formula	case	method	remark	result
hydroxylated α-cristobalite SiO2(101) (single silanols, 4.9 OH/nm²)	C atom (in a molecule with no bond to the surface; bonded to H, C and 2 Co) of intact adsorbed dicobalt hexacarbonyl tert-butylacetylene, surface concentration Γ = 0.61 nm⁻²	PBEsol ΔSCF on r2SCAN+rVV10 geometries	its lab check passed, but had no case like this	EB(C 1s) (adsorbate-free surface E_vac = 0, calibrated to one experimental line) 289.85 eV
reaction Rh(acac)(cod)(g) + 3/4 (CH3)3CNH2(g) → Rh(s) + 15/4 CH3CHCH2(g) + 2 CH2CO(g) + 3/4 HCN(g)	acac: acetylacetonate, cod: 1,5-cyclooctadiene	ωB97M(2) with measured sublimation enthalpies	the same calculation in ωB97M-V missed its lab check	heat of reaction at 298 K (ΔH) 4.82 eV
anatase (TiO2)	point defect Mn_Ti, total magnetic moment 3 μB for q = 0 and 4 μB for q = -1	HISS	such barriers missed their lab check, and real ones can be far lower	classical barrier for electron capture at charge state 0 (configuration-coordinate diagram) 0.10 eV; Marcus barrier for conduction-band electron capture by the 0 charge state 0.10 eV
hydrogen-covered AlN(0001)	reaction H* + H* → H2(g) (recombinative desorption) at two neighbouring top atoms (Al-H and Al-H), 0.75 ML H (per top-layer atom), cell area 1.00 nm²	r2SCAN+rVV10	its k-points omit Γ, so the gap may be too wide	highest occupied orbital energy E_HOMO of the unreacted slab (vacuum level at zero) -8.14 eV; energy of the slab's lowest unoccupied state relative to the vacuum level before reaction -4.12 eV; top of the slab's occupied states referenced to vacuum after the step once any gaseous product has left -5.60 eV; post-reaction slab LUMO (vs. vacuum, any volatile product removed) -4.24 eV